First-principles data

the Cu-Au-Zn compound Cu2Au3Zn3 in P-62m was studied in DFT (r2SCAN), where its colour CIELAB (L*) equals 84, its colour CIELAB (a*) equals -1, its colour CIELAB (b*) equals 4 and its colour CIELAB (C*) equals 4.

Within r2SCAN+rVV10 shifted to the HSE06 gap, YGaSe2 in R-3m is found to have a calculated onset above band gap of 1.43 eV, an onset of direct absorption at 10 per μm of 3.05 eV, a direct absorption at 589 nm of 0.18 per μm and an efficiency of an ideal solar cell 0.5 μm thick by direct absorption of 5.0 %.

CaPdF6 in R-3 was studied in DFT (r2SCAN), where its hole mass (in the ab plane) equals 7.5 m_e and its hole mass (along c) equals 6.2 m_e.

Within DFT (r2SCAN), TaNi6Sn in P4/mmm is found to have a field gradient Vzz (Ta) of 2.56 ×10²¹ V/m², a field gradient's asymmetry (Ta) of 0.00, a quadrupole coupling size (Ta) of 196 MHz, a highest NQR line (Ta) of 42.0 MHz, a field gradient Vzz (Sn) of 1.64 ×10²¹ V/m² and a field gradient's asymmetry (Sn) of 0.00.

Within hybrid DFT (HSE06), CsAg3TiSe4 in P-43m is found to have a calculated least direct gap of 2.81 eV and a calculated band gap with spin-orbit coupling of 2.09 eV.

Within DFT (r2SCAN), the Y-Pt-Zn compound Y3Pt12Zn in P4/mmm is found to have an energy of formation of -0.88 eV/atom.

Within DFT (r2SCAN), the scandium zirconium silver oxide Sc2ZrAgO in P4/mmm is found to have a volume of 17.1 Å³/atom.

Within DFT (r2SCAN), the Mg-Pd-In compound MgPd3In3 in R-3m is found to have a shear modulus of 36.4 GPa, a Young's modulus of 97.9 GPa, a Poisson ratio of 0.35, a density of 8.58 g/cm³, a hydrostatic bulk modulus of 106 GPa and a universal anisotropy index of 1.2.

the magnesium zinc chromium oxide Mg30ZnCrO32 in P4/mmm was studied in r2SCAN+U, where its electron mass (in the ab plane) equals 3.0 m_e and its electron mass (along c) equals 9.1 m_e.

Within DFT (r2SCAN), FeNbO4 in Pnc2 is found to have a mean spins with what they induce (Fe) of 4.87 μB.

the strontium copper gold silicide Sr2CuAu4Si3 in P-4m2 was studied in DFT (r2SCAN), where its electrons per atom (filled shells, Cu 3d) equals 9.8, its band centre from the Fermi level (filled shells, Cu 3d) equals -2.54 eV, its electrons per atom (filled shells, Au 5d) equals 9.6, its band centre from the Fermi level (filled shells, Au 5d) equals -5.41 eV, its electrons per atom (filled shells, Si 3p) equals 3.4 and its band centre from the Fermi level (filled shells, Si 3p) equals -3.30 eV.

Within DFT (r2SCAN), the scandium copper sulfide Sc3CuS in Cmcm is found to have a plasma frequency of 2.52 eV, a rms Fermi velocity of 2.92 ×10⁵ m/s, a resistivity times mean free path of 23.8 ×10⁻¹⁶ Ω m², a lowest plasma frequency of 1.97 eV, a highest plasma frequency of 3.25 eV and a resistivity times mean free path along best axis of 14.8 ×10⁻¹⁶ Ω m².

the francium thallium fluoride FrTl2F7 in Cmmm was studied in DFT (r2SCAN), where its electron density of states mass equals 0.40 m_e, its effective density of conduction states at 300 K equals 6.4e+18 per cm³, its distance to the next conduction band equals 2.46 eV, its hole mass equals 5.6 m_e, its hole density of states mass equals 12 m_e and its effective density of valence states at 300 K equals 1e+21 per cm³.

Ag2SiAs2 in I-42d was studied in DFT (r2SCAN), where its bulk modulus equals 78 GPa.

Within DFT (r2SCAN), the rubidium potassium rhodium oxide Rb3KRh2O6 in C2/m is found to have a calculated band gap of 0.66 eV.

the Sc-Au-Ga compound Sc2AuGa2 in P4/mbm was studied in DFT (r2SCAN), where its unscreened plasma energy of free electrons equals 3.25 eV, its least unscreened plasma energy over polarisations equals 2.94 eV, its lowest plasmon equals 13.84 eV, its sunlight absorbed by an opaque piece equals 46 %, its daylight through a 10 nm film equals 24 % and its width of hyperbolic range equals 0.00 eV.

Ba2AgPuO6 in I4/m was studied in r2SCAN+U, where its mean Bader charge (Ag) equals 0.79 e, its mean Bader charge (Ba) equals 1.62 e, its mean Bader charge (Pu) equals 2.65 e and its mean Bader charge (O) equals -1.11 e.

Within r2SCAN+rVV10, the cesium sodium antimonide CsNa2Sb in Pmmn is found to have a volume of 38.0 Å³/atom.

the Ni-Cu-Ga compound Ni2Cu2Ga in C2/m was studied in DFT (r2SCAN), where its mean Bader charge (Ni) equals -0.16 e, its mean Bader charge (Cu) equals -0.02 e and its mean Bader charge (Ga) equals 0.36 e.

IrCu2Zn in P4/mmm was studied in DFT (r2SCAN), where its calculated band gap equals 0.00 eV.

Ag2Mg(CO3)2 in C2/m was studied in DFT (r2SCAN), where its distance to the next valence band equals 0.01 eV.

Within DFT (r2SCAN), the barium iridium sulfide BaIr4S8 in C2/m is found to have a hole mass (at 7° from c) of 2.0 m_e, a hole mass (along b) of 3.5 m_e and a hole mass (at 7° from the normal to the bc plane) of 4.7 m_e.

the bismuth beryllium fluoride BiBeF5 in C2/c was studied in hybrid DFT (HSE06), where its calculated least direct gap equals 5.86 eV, its calculated band gap with spin-orbit coupling equals 4.73 eV and its calculated least direct gap with spin-orbit coupling equals 4.73 eV.

Within r2SCAN shifted to the HSE06 gap, the potassium cobalt palladium selenide K2Co2PdSe4 in Fmmm is found to have a refractive index at 589 nm (along a) of 4.21, a refractive index at 589 nm (along b) of 3.31 and a refractive index at 589 nm (along c) of 2.96.

Ba3P2O2S6 in P-3m1 was studied in r2SCAN+rVV10, where its energy of formation equals -1.90 eV/atom.

Within r2SCAN+rVV10, the potassium silver americium telluride KAg2AmTe4 in I4mm is found to have a states at the Fermi level per eV per atom of its element (Ag 4d) of 0.046, a states at the Fermi level per eV per atom of its element (Am 6d) of 0.096, a states at the Fermi level per eV per atom of its element (Am 5f) of 2.24, a states at the Fermi level per eV per atom of its element (Te 5s) of 0.015 and a states at the Fermi level per eV per atom of its element (Te 5p) of 0.30.

the Rh-Pd-Ag compound RhPd2Ag in P4/mmm was studied in hybrid DFT (HSE06), where its calculated band gap equals 0.00 eV.

Within DFT (r2SCAN), the scandium rhodium tin germanide Sc2Rh5SnGe2 in P4/mbm is found to have a reflectance (450 nm) of 45 %, a reflectance (550 nm) of 50 %, a reflectance (633 nm) of 53 % and a reflectance (650 nm) of 53 %.

the chromium palladium germanide Cr2Pd8Ge in Immm was studied in DFT (r2SCAN), where its electrons per atom (filled shells, Ge 4p) equals 2.6 and its band centre from the Fermi level (filled shells, Ge 4p) equals -4.35 eV.

Within r2SCAN+rVV10, PbGe2Br6 in C2/m is found to have a mean electron mass of 0.45 m_e.

Within r2SCAN+rVV10, C8H10Cu2F4N4O2 in P21/c is found to have an elastic constant (C11) of 49.4 GPa, an elastic constant (C12) of 26.2 GPa, an elastic constant (C13) of 19.3 GPa, an elastic constant (C22) of 48.6 GPa, an elastic constant (C23) of 24.9 GPa and an elastic constant (C33) of 40.0 GPa.

the Ca-Cu-Ag-Al compound CaCuAg2Al2 in Cmmm was studied in DFT (r2SCAN), where its mean Bader basin volume (Ca) equals 14.6 Å³, its mean Bader basin volume (Cu) equals 20.4 Å³, its mean Bader basin volume (Ag) equals 25.2 Å³ and its mean Bader basin volume (Al) equals 12.6 Å³.